Calculated properties

orthorhombic Nd3AlS6 in #36 | HSEsol | crystallographic density Dx: 4.48 g/cm³ | energy relative to competing phases: 14 meV per atom